Relaxed structures from a DFT study of Cr on Zn's site in MgZn7Se8 (F-43m)

They can include metastable forms and reference structures, such as a clean host or a free molecule. Learned potentials proposed many of the starting structures, and made any amorphous part.

A periodic cell (CrMg4Se32Zn27, charge +4), relaxed in r2SCAN:
64
Lattice="0 11.4043 0 -11.4043 0 0 0 0 11.4043" pbc="T T T"
Zn -8.572 2.832 0.013
Zn -2.833 2.823 0.006
Zn -0.026 5.706 0.02
Zn -8.582 8.571 0.005
Zn -2.822 8.583 -0.001
Zn -5.699 11.377 0.022
Se -4.273 1.437 1.431
Se -7.148 4.256 1.439
Se -1.449 4.273 1.441
Se -9.969 7.131 1.43
Se -4.233 7.172 1.432
Se -7.132 9.954 1.441
Se -1.441 9.963 1.439
Se -9.941 1.463 1.462
Zn -5.803 2.769 2.765
Zn -0.013 2.827 2.827
Zn -8.637 5.601 2.762
Zn -2.791 5.807 2.784
Zn -5.6 8.612 2.787
Zn -0.002 8.583 2.821
Zn -8.577 11.391 2.827
Zn -2.822 11.401 2.821
Se -7.158 1.442 4.237
Se -9.962 4.247 4.236
Se -1.438 7.173 4.228
Se -4.232 9.966 4.228
Se -1.433 1.438 4.27
Se -9.964 9.97 4.27
Se -4.382 4.377 4.378
Se -7.026 7.021 4.378
Zn -8.676 2.728 5.565
Zn -2.791 8.614 5.597
Cr -5.678 5.725 5.67
Mg -0.002 5.715 5.685
Mg -5.69 11.403 5.685
Zn -0.023 11.38 5.694
Zn -2.769 2.765 5.801
Zn -8.637 8.632 5.8
Se -6.957 4.448 6.954
Se -4.382 7.022 7.019
Se -9.975 1.428 7.131
Se -1.441 4.254 7.142
Se -7.149 9.962 7.141
Se -1.445 9.958 7.125
Se -4.241 1.439 7.156
Se -9.965 7.162 7.157
Zn -0.016 2.831 8.566
Zn -2.771 5.599 8.626
Zn -5.804 8.633 8.626
Zn -0.017 8.572 8.577
Zn -8.572 11.387 8.565
Zn -2.831 11.386 8.576
Zn -5.572 2.725 8.674
Zn -8.675 5.829 8.671
Se -1.464 1.461 9.935
Se -9.943 9.94 9.935
Se -7.137 1.426 9.973
Se -4.241 4.245 9.957
Se -9.976 4.267 9.972
Se -1.438 7.128 9.962
Se -7.158 7.162 9.957
Se -4.276 9.966 9.962
Mg -11.389 0.015 11.385
Mg -5.69 5.714 11.402

A periodic cell (CrMg4Se32Zn27, charge +4, net moment 4 μB), relaxed in r2SCAN:
64
Lattice="0 11.4043 0 -11.4043 0 0 0 0 11.4043" pbc="T T T"
Zn -8.565 2.837 0.003
Zn -0.011 5.705 0.006
Zn -2.846 8.556 0.007
Zn -5.698 11.391 0.006
Se -4.27 1.433 1.429
Se -7.16 4.244 1.436
Se -1.434 4.276 1.426
Se -9.971 7.133 1.429
Se -1.455 9.949 1.446
Se -7.128 9.97 1.426
Se -9.941 1.463 1.452
Se -4.235 7.169 1.451
Zn -5.764 2.81 2.812
Zn -0.01 2.83 2.835
Zn -8.594 5.64 2.812
Zn -2.824 5.743 2.82
Zn -5.661 8.58 2.82
Zn -0.018 8.557 2.837
Zn -8.574 11.394 2.835
Zn -2.847 11.385 2.837
Se -7.172 1.447 4.225
Se -9.958 4.232 4.225
Se -1.455 7.169 4.233
Se -4.235 9.949 4.234
Se -1.437 1.432 4.264
Se -4.309 4.293 4.305
Se -7.11 7.095 4.305
Se -9.972 9.967 4.263
Zn -8.588 2.816 5.645
Mg -5.7 0.008 5.697
Mg -11.396 5.704 5.697
Cr -5.676 5.727 5.676
Zn -2.823 8.581 5.661
Zn -0.015 11.389 5.688
Zn -2.813 2.813 5.759
Zn -8.591 8.591 5.758
Se -9.97 1.433 7.119
Se -7.069 4.336 7.064
Se -4.307 7.097 7.112
Se -1.431 9.973 7.124
Se -4.23 1.452 7.166
Se -1.44 4.247 7.156
Se -9.951 7.174 7.166
Se -7.157 9.964 7.156
Zn -5.652 2.818 8.585
Zn -0.01 2.836 8.558
Zn -2.812 5.644 8.592
Zn -8.586 5.753 8.585
Zn -5.76 8.592 8.592
Zn -0.004 8.561 8.564
Zn -8.569 11.392 8.559
Zn -2.842 11.399 8.564
Se -1.455 1.46 9.936
Se -9.944 9.948 9.937
Se -7.127 1.434 9.962
Se -4.229 4.236 9.951
Se -9.969 4.276 9.963
Se -1.43 7.136 9.967
Se -7.168 7.175 9.951
Se -4.267 9.973 9.967
Mg -11.4 0.004 11.397
Zn -2.842 2.829 11.403
Mg -5.7 5.704 11.395
Zn -8.573 8.561 11.403

A periodic cell (CrMg4Se32Zn27, charge +2, net moment 2 μB), relaxed in r2SCAN:
64
Lattice="0 11.4043 0 -11.4043 0 0 0 0 11.4043" pbc="T T T"
Zn -2.833 2.827 0.005
Zn -8.576 8.57 0.003
Zn -2.839 8.564 0.004
Se -4.275 1.43 1.43
Se -7.164 4.24 1.434
Se -1.434 4.278 1.427
Se -9.973 7.129 1.43
Se -4.24 7.163 1.449
Se -7.127 9.969 1.428
Se -1.452 9.952 1.445
Se -9.944 1.46 1.453
Zn -5.771 2.805 2.805
Zn -0.014 2.83 2.829
Zn -8.6 5.632 2.804
Zn -2.818 5.75 2.815
Zn -5.653 8.586 2.814
Zn -0.011 8.565 2.831
Zn -8.574 11.39 2.829
Zn -2.84 11.393 2.831
Se -7.17 1.44 4.231
Se -9.964 4.234 4.231
Se -1.454 7.165 4.237
Se -4.239 9.95 4.237
Se -1.437 1.428 4.268
Se -4.316 4.292 4.313
Se -7.113 7.09 4.309
Se -9.975 9.966 4.268
Zn -8.592 2.812 5.634
Zn -11.403 0.001 5.702
Mg -5.696 0.004 5.693
Mg -11.401 5.709 5.693
Cr -5.683 5.725 5.673
Zn -2.817 8.587 5.653
Zn -2.807 2.805 5.767
Zn -8.598 8.596 5.766
Se -9.965 1.438 7.121
Se -7.062 4.34 7.059
Se -4.316 7.088 7.108
Se -1.43 9.973 7.122
Se -4.234 1.442 7.167
Se -1.44 4.245 7.157
Se -9.96 7.168 7.166
Se -7.159 9.963 7.157
Zn -8.568 0.004 8.56
Zn -11.399 2.835 8.56
Zn -5.639 2.813 8.591
Zn -2.807 5.636 8.598
Zn -8.59 5.763 8.589
Zn -5.768 8.597 8.597
Zn -0.01 8.57 8.567
Zn -2.833 11.39 8.568
Se -1.454 1.458 9.938
Se -9.945 9.949 9.938
Se -7.129 1.437 9.959
Se -4.234 4.236 9.96
Se -9.967 4.276 9.959
Se -1.433 7.132 9.971
Se -7.168 7.169 9.959
Se -4.273 9.97 9.971
Mg -11.398 0.005 11.395
Zn -5.71 0.001 11.397
Zn -8.571 2.833 11.389
Zn -11.403 5.694 11.397
Mg -5.698 5.706 11.399

A periodic cell (CrMg4Se32Zn27, net moment 4 μB), relaxed in r2SCAN:
64
Lattice="0 11.4043 0 -11.4043 0 0 0 0 11.4043" pbc="T T T"
Zn -0.002 5.702 0
Zn -8.575 8.542 0.007
Zn -5.708 11.399 0
Se -4.26 1.413 1.4
Se -7.164 4.23 1.431
Se -1.41 4.272 1.416
Se -9.98 7.118 1.441
Se -4.226 7.178 1.433
Se -7.141 9.984 1.412
Se -9.951 1.458 1.466
Se -1.435 9.941 1.456
Zn -2.824 0.005 2.834
Zn -5.72 2.803 2.805
Zn -8.53 5.685 2.846
Zn -2.857 5.69 2.819
Zn -5.676 8.591 2.809
Zn -11.386 2.868 2.861
Zn -0.019 8.529 2.868
Zn -8.575 11.387 2.855
Se -7.173 1.446 4.23
Se -4.281 4.229 4.184
Se -7.096 7.168 4.229
Se -1.49 7.152 4.248
Se -4.228 9.968 4.224
Se -1.415 1.437 4.269
Se -9.917 4.245 4.257
Se -9.981 9.956 4.281
Mg -5.699 0.005 5.695
Zn -8.553 2.818 5.725
Zn -2.872 2.848 5.681
Mg -11.401 5.707 5.693
Cr -5.691 5.702 5.699
Zn -8.529 8.551 5.711
Zn -2.857 8.579 5.708
Zn -0.004 11.397 5.695
Se -10.005 1.423 7.129
Se -1.487 4.261 7.137
Se -1.409 9.98 7.127
Se -4.241 1.461 7.161
Se -7.154 4.212 7.188
Se -9.917 7.144 7.153
Se -4.283 7.218 7.173
Se -7.163 9.966 7.168
Zn -2.839 0.002 8.541
Zn -0.03 2.866 8.532
Zn -2.872 5.717 8.549
Zn -11.386 8.536 8.531
Zn -5.706 2.811 8.595
Zn -8.552 5.676 8.579
Zn -5.718 8.6 8.6
Zn -8.584 11.402 8.551
Se -1.454 1.463 9.933
Se -4.24 4.243 9.943
Se -9.954 9.934 9.942
Se -7.151 1.406 9.99
Se -10.004 4.271 9.974
Se -1.414 7.128 9.961
Se -7.17 7.169 9.951
Se -4.258 10.003 9.989
Mg -11.4 0.006 11.395
Zn -8.584 2.845 11.395
Zn -2.84 2.854 11.394
Mg -5.699 5.709 11.397
Zn -2.822 8.562 11.389

A periodic cell (CrMg4Se32Zn27, charge -2), relaxed in r2SCAN:
64
Lattice="0 11.4043 0 -11.4043 0 0 0 0 11.4043" pbc="T T T"
Se -4.278 1.445 1.412
Se -9.932 1.475 1.444
Se -1.418 4.274 1.419
Se -9.961 7.132 1.409
Se -7.131 9.987 1.419
Se -7.149 4.259 1.453
Se -4.226 7.177 1.455
Se -1.457 9.956 1.45
Zn -8.536 0.019 2.842
Zn -2.853 0.025 2.844
Zn -11.396 2.861 2.846
Zn -11.378 8.567 2.838
Zn -5.657 2.902 2.872
Zn -2.869 5.674 2.87
Zn -8.508 5.75 2.869
Zn -5.729 8.534 2.87
Se -7.142 1.479 4.232
Se -9.931 4.261 4.229
Se -1.453 7.181 4.222
Se -4.228 9.947 4.229
Se -1.418 1.441 4.277
Se -4.34 4.37 4.339
Se -7.036 7.066 4.339
Se -9.96 9.996 4.273
Zn -11.401 0.005 5.707
Mg -5.688 0.005 5.686
Zn -8.554 2.854 5.697
Zn -2.872 2.901 5.657
Mg -11.401 5.719 5.685
Zn -8.508 8.536 5.655
Zn -2.869 8.531 5.729
Cr -5.782 5.622 5.778
Se -4.343 7.062 7.032
Se -9.971 1.434 7.122
Se -4.231 1.476 7.142
Se -1.452 4.257 7.148
Se -9.932 7.177 7.143
Se -7.149 9.952 7.146
Se -1.419 9.986 7.129
Se -7.156 4.242 7.169
Zn -8.533 0.012 8.53
Zn -2.842 0.015 8.537
Zn -11.391 2.873 8.532
Zn -2.873 5.749 8.504
Zn -5.657 8.531 8.501
Zn -11.397 8.559 8.543
Zn -5.692 2.841 8.568
Zn -8.557 5.714 8.557
Se -1.444 1.473 9.93
Se -4.228 4.261 9.932
Se -7.142 7.175 9.93
Se -9.933 9.961 9.929
Se -7.128 1.429 9.976
Se -9.972 4.281 9.971
Se -1.419 7.129 9.964
Se -4.278 9.995 9.956
Mg -11.397 0.008 11.396
Zn -5.709 0.003 11.402
Zn -8.532 2.875 11.393
Zn -2.842 2.863 11.393
Zn -11.402 5.696 11.4
Mg -5.687 5.718 11.4
Zn -8.538 8.565 11.388
Zn -2.852 8.565 11.377

A periodic cell (CrMg4Se32Zn27, charge -2, net moment 4 μB), relaxed in r2SCAN:
64
Lattice="0 11.4043 0 -11.4043 0 0 0 0 11.4043" pbc="T T T"
Zn -5.725 11.397 0.001
Se -4.278 1.403 1.408
Se -9.937 1.469 1.449
Se -1.419 4.258 1.411
Se -10.001 7.129 1.403
Se -7.146 9.981 1.414
Se -7.157 4.248 1.461
Se -4.24 7.163 1.46
Se -1.458 9.948 1.453
Zn -5.669 2.858 2.841
Zn -8.553 5.736 2.837
Zn -2.854 5.669 2.847
Zn -5.734 8.547 2.85
Zn -0.008 8.55 2.849
Zn -8.556 0.002 2.856
Zn 0 2.848 2.858
Zn -2.856 11.397 2.85
Se -7.159 1.47 4.235
Se -9.935 4.244 4.236
Se -4.226 4.229 4.226
Se -7.18 7.177 4.226
Se -1.467 7.161 4.24
Se -4.242 9.935 4.241
Se -1.414 1.408 4.271
Se -9.999 9.994 4.271
Mg -5.699 0.003 5.697
Zn -8.558 2.845 5.734
Zn -2.845 2.859 5.67
Mg -11.402 5.702 5.697
Cr -5.709 5.697 5.707
Zn -2.855 8.546 5.735
Zn -8.549 8.563 5.67
Zn -0.01 11.399 5.715
Se -9.992 1.411 7.131
Se -1.419 9.984 7.14
Se -4.239 1.469 7.154
Se -7.178 4.222 7.175
Se -1.465 4.251 7.154
Se -9.934 7.162 7.151
Se -4.228 7.174 7.178
Se -7.152 9.939 7.152
Zn -2.863 0.001 8.549
Zn -0.001 2.865 8.533
Zn -8.551 5.671 8.546
Zn -11.401 8.536 8.544
Zn -5.668 8.561 8.546
Zn -8.537 11.399 8.531
Zn -5.733 2.847 8.551
Zn -2.841 5.736 8.55
Se -1.457 1.464 9.936
Se -4.239 4.246 9.931
Se -7.155 7.162 9.929
Se -9.942 9.945 9.932
Se -7.135 1.413 9.982
Se -9.987 4.27 9.979
Se -1.407 7.131 9.995
Se -4.275 9.996 9.994
Mg -11.401 0.002 11.399
Zn -2.868 2.845 11.4
Zn -8.536 2.869 11.392
Mg -5.7 5.703 11.399
Zn -0.003 5.678 11.4
Zn -8.556 8.537 11.393
Zn -2.852 8.553 11.402

A periodic cell (CrMg4Se32Zn27, charge -1, net moment 5 μB), relaxed in r2SCAN:
64
Lattice="0 11.4043 0 -11.4043 0 0 0 0 11.4043" pbc="T T T"
Zn -8.544 2.857 0.001
Zn -2.861 8.544 0.011
Se -4.267 1.405 1.406
Se -1.414 4.261 1.406
Se -10 7.139 1.403
Se -7.141 9.99 1.407
Se -9.94 1.463 1.454
Se -7.157 4.248 1.46
Se -4.244 7.159 1.467
Se -1.457 9.947 1.452
Zn -5.669 2.85 2.843
Zn -8.557 5.736 2.839
Zn -2.852 5.667 2.847
Zn -5.736 8.549 2.849
Zn -8.55 0.005 2.856
Zn -11.401 2.85 2.856
Zn -0.018 8.544 2.856
Zn -2.863 11.383 2.857
Se -7.16 1.472 4.237
Se -9.934 4.243 4.235
Se -4.223 4.224 4.221
Se -7.182 7.179 4.221
Se -1.472 7.159 4.243
Se -4.246 9.93 4.245
Se -1.414 1.405 4.263
Se -9.997 9.992 4.263
Mg -5.699 0.005 5.695
Zn -8.555 2.85 5.735
Zn -2.848 2.851 5.669
Mg -11.399 5.705 5.695
Cr -5.703 5.7 5.701
Zn -2.853 8.549 5.737
Zn -8.555 8.553 5.669
Zn -0.004 11.4 5.705
Se -9.99 1.411 7.132
Se -1.412 9.993 7.136
Se -4.242 1.472 7.154
Se -7.178 4.228 7.176
Se -1.465 4.251 7.153
Se -9.935 7.164 7.157
Se -4.224 7.178 7.179
Se -7.152 9.935 7.15
Zn -2.866 0.005 8.542
Zn -5.733 2.851 8.55
Zn -0.011 2.857 8.537
Zn -11.4 8.544 8.545
Zn -8.542 11.39 8.535
Zn -8.557 5.67 8.551
Zn -2.845 5.737 8.553
Zn -5.668 8.555 8.551
Se -1.46 1.459 9.934
Se -4.239 4.247 9.929
Se -7.158 7.163 9.929
Se -9.943 9.946 9.935
Se -7.136 1.412 9.982
Se -9.991 4.266 9.984
Se -1.408 7.14 9.995
Se -4.267 9.995 9.994
Mg -11.4 0.004 11.397
Zn -2.862 2.849 11.39
Mg -5.698 5.705 11.396
Zn -0.004 5.691 11.401
Zn -8.552 8.543 11.39
Zn -5.713 11.4 11.401

A periodic cell (CrMg4Se32Zn27, charge +1, net moment 3 μB), relaxed in r2SCAN:
64
Lattice="0 11.4043 0 -11.4043 0 0 0 0 11.4043" pbc="T T T"
Zn -8.572 2.832 0.007
Zn -0.006 5.696 -0.001
Se -4.277 1.439 1.421
Se -7.16 4.242 1.442
Se -1.427 4.276 1.42
Se -9.965 7.126 1.422
Se -4.227 7.177 1.434
Se -7.128 9.975 1.418
Se -1.45 9.953 1.443
Se -9.951 1.454 1.467
Zn -2.833 0.012 2.826
Zn -5.737 2.835 2.832
Zn -0.001 2.852 2.845
Zn -8.566 5.667 2.831
Zn -2.817 5.743 2.812
Zn -11.394 8.568 2.827
Zn -5.66 8.588 2.813
Zn -8.556 11.398 2.84
Se -7.167 1.458 4.241
Se -9.942 4.241 4.243
Se -1.438 7.177 4.224
Se -4.226 9.967 4.223
Se -1.43 1.44 4.272
Se -4.27 4.328 4.268
Se -7.075 7.135 4.267
Se -9.966 9.972 4.272
Mg -5.695 0.002 5.69
Zn -8.596 2.807 5.694
Zn -2.837 2.835 5.737
Mg -11.401 5.709 5.691
Cr -5.726 5.68 5.728
Zn -8.568 8.567 5.738
Zn -2.816 8.589 5.657
Zn -0.006 11.398 5.7
Se -9.993 1.411 7.137
Se -4.268 7.137 7.075
Se -1.425 9.977 7.124
Se -4.25 1.461 7.162
Se -7.165 4.239 7.166
Se -1.447 4.245 7.155
Se -9.942 7.154 7.161
Se -7.159 9.958 7.156
Zn 0 8.55 8.546
Zn -2.852 11.403 8.547
Zn -5.697 2.807 8.598
Zn -0.016 2.832 8.565
Zn -8.597 5.707 8.598
Zn -2.835 5.667 8.562
Zn -5.737 8.569 8.563
Zn -8.573 11.388 8.565
Se -1.472 1.452 9.945
Se -4.247 4.244 9.939
Se -7.16 7.156 9.938
Se -9.953 9.931 9.945
Se -7.145 1.41 9.987
Se -9.994 4.259 9.988
Se -1.428 7.127 9.96
Se -4.275 9.975 9.961
Mg -11.399 0.005 11.394
Zn -2.851 2.852 11.395
Mg -5.695 5.709 11.4
Zn -8.553 8.551 11.394
Zn -2.834 8.568 11.387
Zn -5.707 11.397 11.403

A periodic cell (CrMg4Se32Zn27, charge +4), relaxed in r2SCAN:
64
Lattice="0 11.4043 0 -11.4043 0 0 0 0 11.4043" pbc="T T T"
Se -4.303 1.439 1.432
Se -7.162 4.253 1.449
Se -9.98 7.159 1.418
Se -1.443 9.94 1.449
Se -7.136 9.989 1.422
Se -1.324 4.173 1.529
Se -4.224 7.163 1.454
Se -10.015 1.579 1.579
Zn -8.495 5.79 2.746
Zn -2.974 11.28 2.709
Cr -11.395 2.877 2.826
Zn -5.725 2.865 2.837
Zn -5.723 8.528 2.847
Zn -0.026 8.538 2.84
Zn -2.939 5.788 2.961
Zn -8.484 11.3 2.953
Se -1.25 1.588 4.115
Se -10.014 4.125 4.124
Se -7.175 1.482 4.221
Se -1.445 7.166 4.241
Se -4.237 9.942 4.245
Se -4.303 4.27 4.264
Se -7.147 7.111 4.282
Se -9.996 9.948 4.267
Mg -5.71 0.003 5.7
Zn -5.71 5.723 5.729
Mg -0.022 5.728 5.721
Zn -8.536 8.542 5.736
Zn -2.868 8.534 5.72
Zn -8.487 2.753 5.805
Zn -2.973 2.992 5.825
Zn -11.279 11.284 5.822
Se -7.137 4.281 7.117
Se -4.283 7.134 7.127
Se -7.164 9.958 7.148
Se -1.434 9.979 7.128
Se -9.996 1.436 7.157
Se -4.236 1.457 7.165
Se -1.443 4.254 7.165
Se -9.939 7.154 7.152
Zn -2.87 5.726 8.544
Zn -5.708 8.572 8.536
Zn -5.725 2.855 8.575
Zn -0.026 2.863 8.567
Zn -8.528 5.736 8.553
Zn -11.39 8.529 8.576
Zn -8.538 11.37 8.562
Zn -2.868 11.386 8.574
Se -1.444 1.463 9.941
Se -4.227 4.249 9.941
Se -9.98 4.284 9.946
Se -7.148 7.178 9.929
Se -7.146 1.418 9.993
Se -1.431 7.109 9.996
Se -9.94 9.954 9.952
Se -4.283 9.979 9.973
Zn -2.945 2.743 11.312
Zn -8.49 2.957 11.311
Zn -11.297 5.772 11.334
Mg -5.698 5.725 11.383
Zn -8.529 8.553 11.371
Zn -2.869 8.56 11.38
Zn -5.711 11.377 11.384
Mg -0.023 11.384 11.379

A periodic cell (CrMg4Se32Zn27, charge +4, atomic moments summing to 3.3 μB), relaxed in r2SCAN:
64
Lattice="0 11.4043 0 -11.4043 0 0 0 0 11.4043" pbc="T T T"
Se -4.294 1.421 1.414
Se -1.414 4.252 1.449
Se -9.982 7.144 1.427
Se -1.453 9.944 1.445
Se -7.143 9.982 1.418
Se -9.963 1.505 1.522
Se -7.149 4.246 1.456
Se -4.225 7.166 1.457
Cr -11.403 2.884 2.822
Zn -8.518 5.739 2.796
Zn -5.699 8.553 2.846
Zn -2.885 11.368 2.792
Zn -5.702 2.846 2.855
Zn -2.894 5.742 2.914
Zn -0.027 8.555 2.857
Zn -8.51 11.356 2.922
Se -7.145 1.464 4.238
Se -1.368 1.485 4.216
Se -9.96 4.182 4.2
Se -1.459 7.177 4.244
Se -4.222 9.952 4.234
Se -4.294 4.288 4.281
Se -7.138 7.131 4.27
Se -9.974 9.962 4.278
Zn -2.885 2.909 5.737
Zn -5.724 5.715 5.721
Mg -0.019 5.718 5.706
Zn -8.551 8.542 5.73
Zn -2.864 8.545 5.711
Zn -11.354 11.368 5.737
Mg -5.689 11.401 5.706
Zn -8.509 2.779 5.75
Se -9.975 1.424 7.144
Se -7.142 4.284 7.123
Se -4.282 7.138 7.129
Se -1.425 9.99 7.116
Se -4.221 1.468 7.155
Se -1.453 4.257 7.162
Se -9.942 7.158 7.156
Se -7.158 9.951 7.155
Zn -2.86 5.708 8.549
Zn -0.027 2.844 8.55
Zn -5.699 2.856 8.554
Zn -8.557 5.717 8.56
Zn -11.396 8.549 8.557
Zn -5.724 8.552 8.553
Zn -8.55 11.376 8.563
Zn -2.864 11.393 8.561
Se -1.46 1.458 9.929
Se -4.225 4.246 9.94
Se -7.165 7.168 9.938
Se -9.943 9.951 9.947
Se -7.137 1.432 9.976
Se -9.982 4.275 9.962
Se -1.425 7.127 9.979
Se -4.283 9.977 9.968
Zn -2.895 2.788 11.363
Zn -8.519 2.905 11.367
Zn -11.36 5.736 11.37
Mg -5.694 5.713 11.393
Zn -8.559 8.545 11.387
Zn -2.861 8.557 11.398
Zn -5.725 11.384 11.392
Mg -0.019 11.4 11.388

A periodic cell (CrMg4Se32Zn27, charge +2, atomic moments summing to 1.9 μB), relaxed in r2SCAN:
64
Lattice="0 11.4043 0 -11.4043 0 0 0 0 11.4043" pbc="T T T"
Se -4.298 1.42 1.419
Se -9.982 7.14 1.425
Se -1.456 9.941 1.447
Se -7.141 9.98 1.42
Se -9.97 1.502 1.521
Se -7.152 4.245 1.457
Se -1.416 4.245 1.456
Se -4.229 7.161 1.456
Zn -5.7 2.854 2.847
Cr -0.003 2.884 2.824
Zn -8.514 5.747 2.788
Zn -0.019 8.552 2.844
Zn -2.889 11.364 2.78
Zn -2.9 5.746 2.924
Zn -5.698 8.555 2.856
Zn -8.511 11.348 2.925
Se -7.149 1.463 4.238
Se -1.359 1.491 4.21
Se -9.967 4.184 4.203
Se -1.458 7.173 4.245
Se -4.226 9.956 4.238
Se -4.298 4.283 4.282
Se -7.14 7.125 4.274
Se -9.98 9.956 4.277
Zn -2.889 2.922 5.741
Zn -5.716 5.723 5.722
Mg -0.028 5.722 5.714
Zn -8.541 8.545 5.731
Zn -2.863 8.553 5.714
Zn -11.338 11.363 5.743
Mg -5.689 11.4 5.706
Zn -8.51 2.776 5.759
Se -7.141 4.282 7.125
Se -4.281 7.136 7.128
Se -1.428 9.992 7.113
Se -9.981 1.425 7.15
Se -4.225 1.463 7.15
Se -1.456 4.255 7.165
Se -9.948 7.157 7.156
Se -7.154 9.95 7.157
Zn -2.859 5.718 8.547
Zn -0.006 8.556 8.55
Zn -5.698 2.846 8.55
Zn -0.019 2.858 8.554
Zn -8.551 5.728 8.558
Zn -5.709 8.556 8.55
Zn -8.542 11.376 8.561
Zn -2.864 11.391 8.553
Se -1.459 1.457 9.932
Se -4.229 4.246 9.944
Se -7.155 7.165 9.941
Se -9.948 9.95 9.949
Se -7.14 1.428 9.981
Se -9.981 4.277 9.966
Se -1.426 7.121 9.984
Se -4.281 9.977 9.971
Zn -2.901 2.778 11.359
Zn -8.514 2.913 11.36
Zn -11.353 5.739 11.366
Mg -5.696 5.712 11.395
Zn -8.552 8.548 11.379
Zn -2.859 8.558 11.388
Zn -5.717 11.384 11.384
Mg -0.029 11.393 11.384

A periodic cell (CrMg4Se32Zn27, atomic moments summing to 3.3 μB), relaxed in r2SCAN:
64
Lattice="0 11.4043 0 -11.4043 0 0 0 0 11.4043" pbc="T T T"
Mg -11.396 0.032 0.013
Zn -8.58 8.538 0.019
Zn -2.829 8.582 0.011
Zn -5.715 11.387 0.006
Se -1.487 4.292 1.339
Se -4.285 1.418 1.417
Se -9.875 1.497 1.438
Se -7.127 4.259 1.438
Se -9.991 7.102 1.433
Se -7.145 9.975 1.43
Se -4.236 7.187 1.452
Se -1.45 9.978 1.476
Cr -11.397 2.877 2.841
Zn -5.698 2.854 2.844
Zn -8.52 5.697 2.844
Zn -2.874 5.688 2.829
Zn -5.714 8.55 2.85
Zn -0.003 8.553 2.848
Zn -8.536 0.016 2.874
Zn -2.881 0.001 2.878
Se -1.449 7.131 4.219
Se -4.243 9.915 4.249
Se -1.48 1.409 4.332
Se -7.128 1.458 4.256
Se -9.852 4.221 4.273
Se -4.282 4.279 4.28
Se -7.134 7.142 4.278
Se -9.994 10.003 4.267
Zn -0.026 0.002 5.723
Zn -2.889 2.848 5.74
Mg -11.383 5.681 5.685
Zn -5.704 5.717 5.696
Zn -2.833 8.52 5.69
Zn -8.571 8.575 5.688
Mg -5.685 11.386 5.707
Zn -8.508 2.823 5.752
Se -9.975 1.416 7.14
Se -7.116 4.295 7.137
Se -4.277 7.136 7.123
Se -9.95 7.173 7.143
Se -1.429 9.957 7.127
Se -4.252 1.442 7.189
Se -1.455 4.246 7.153
Se -7.171 9.945 7.158
Zn -0.004 2.851 8.55
Zn -8.562 5.727 8.542
Zn -2.839 5.716 8.538
Zn -5.712 8.556 8.55
Zn -5.714 2.848 8.554
Zn -11.403 8.554 8.556
Zn -8.566 11.382 8.567
Zn -2.847 11.375 8.559
Se -1.464 1.457 9.935
Se -4.254 4.26 9.911
Se -7.174 7.178 9.945
Se -7.122 1.414 9.968
Se -9.973 4.289 9.96
Se -1.432 7.151 9.968
Se -9.955 9.943 9.965
Se -4.281 9.972 9.983
Zn -2.9 2.841 11.361
Zn -8.509 2.883 11.363
Mg -5.686 5.73 11.387
Zn -0.021 5.705 11.377

A periodic cell (CrMg4Se32Zn27, charge -2), relaxed in r2SCAN:
64
Lattice="0 11.4043 0 -11.4043 0 0 0 0 11.4043" pbc="T T T"
Mg -11.383 0.023 0.008
Zn -8.568 2.813 0.01
Zn -2.808 2.896 0.024
Mg -5.704 5.698 0.004
Zn -0.034 5.687 0.021
Zn -8.572 8.564 0.019
Se -4.265 1.447 1.414
Se -9.975 7.124 1.426
Se -7.113 9.983 1.427
Se -10.011 1.52 1.503
Se -7.171 4.245 1.454
Se -1.339 4.209 1.491
Se -4.236 7.166 1.458
Se -1.453 9.954 1.453
Zn -8.568 0.038 2.804
Zn -2.863 0.007 2.843
Zn -5.7 2.866 2.837
Zn -2.806 5.676 2.807
Zn -11.381 8.565 2.842
Cr -0.086 2.766 2.931
Zn -8.569 5.686 2.887
Zn -5.716 8.538 2.87
Se -7.151 1.465 4.236
Se -10.014 4.195 4.179
Se -1.447 7.171 4.234
Se -4.242 9.941 4.241
Se -1.466 1.392 4.314
Se -4.265 4.29 4.256
Se -7.125 7.128 4.297
Se -9.966 10 4.262
Zn -11.4 0 5.706
Mg -5.698 0.006 5.695
Zn -8.57 2.897 5.662
Zn -2.861 2.866 5.7
Mg -11.383 5.691 5.677
Zn -5.685 5.705 5.693
Zn -8.544 8.576 5.684
Zn -2.841 8.554 5.696
Se -9.965 1.442 7.111
Se -7.114 4.275 7.119
Se -4.272 7.138 7.122
Se -9.944 7.176 7.149
Se -1.426 9.98 7.125
Se -4.24 1.46 7.161
Se -1.452 4.253 7.158
Se -7.151 9.948 7.158
Zn -8.545 0.016 8.531
Zn -11.379 2.864 8.547
Zn -8.571 5.683 8.539
Zn -2.851 5.712 8.547
Zn -2.84 0.006 8.55
Zn -5.717 2.829 8.561
Zn -5.707 8.547 8.558
Zn -0.025 8.543 8.56
Se -1.448 1.469 9.935
Se -4.242 4.241 9.94
Se -7.179 7.158 9.947
Se -9.945 9.953 9.929
Se -7.123 1.403 9.976
Se -9.974 4.281 9.985
Se -1.444 7.13 9.978
Se -4.273 9.986 9.966
Zn -5.685 0.01 11.402
Zn -2.848 8.568 11.391
